DFT results

Compound  Space group  Method  Calculated band gap [eV]
In4SnGeS8  R3m  HSE  0.00